LiSn4Se4S4 in No. 216 by r2SCAN -> modulus of rigidity 23 GPa, tensile modulus 59 GPa
Ba3Y2O6 in Cmce by r2SCAN -> K0 66 GPa
UN2 in P42/mnm by r2SCAN -> magnetic moment 0.00 μB per atom
Ba3NiC6 in No. 176 by HSE06 -> calculated minimum direct energy gap 1.27 eV